Computed values

[r2SCAN+D3(BJ)] CaF2 (Fm-3m), +3% uniaxial strain along [001], other dimensions held: calculated band gap = 7.81 eV; vs experimental value: unstrained CaF2 (Fm-3m): band gap = 11.6 eV
[PBE] HgZnGaP₂ (P2/m, No. 10): calculated band gap = 0.00 eV
[vdW-DF-cx] ZnSiPAs (R3m, No. 160), -2% biaxial strain parallel to (0001): calculated band gap = 0.00 eV
[PBE] VWSe4, sheet: calculated band gap = 0.00 eV
[HSE06] titanium orthosilicate (TiSiO₄) (F4̄3m, No. 216): calculated band gap = 5.70 eV
[r2SCAN] Mg2PbZrO6 (Fm-3m): calculated band gap = 1.36 eV
[PBEsol] NaAuC2N2 (R-3), +0.5% biaxial strain in the (0001) plane: calculated band gap = 1.28 eV
[B3LYP] In₅GaN₆ (P3m1, No. 156): calculated band gap = 1.14 eV
[GLLB-SC] ScGeBi₃Te₇ (P3m1, No. 156): calculated band gap = 1.39 eV
[LDA] Sb₂AlP₂As (P3m1, No. 156): calculated band gap = 0.00 eV
[r2SCAN] Cs₂PdF₆ (Fm3̄m, No. 225), [111] axis strained uniaxially by -2%: calculated band gap = 2.70 eV
[HSE06] ZrTe2 (P63/mmc): calculated band gap = 0.00 eV